Calculations on IrAgCoCu [P3m1] with SevenNet-l3i5 (machine-learned potential) yield a cell volume per atom of 14.0 Å³ per atom.

Calculations on VNbWRu3 [P4mm] (-0.8% isotropic strain within the (001) plane) with PET-MAD-S 1.6 (machine-learned potential) yield a cell volume per atom of 14.6 Å³ per atom.